First-principles data

| Compound | Symmetry | Theory | Remark | Mixing enthalpy with respect to Fm-3m InN and Fm-3m AlN [meV atom⁻¹] |
|---|---|---|---|---|
| ordered Al0.25In0.75N | Pm-3m, no. 221 | DFT-PBEsol | doubtful: the cell and its end members may not have kept one structure | 185.3 |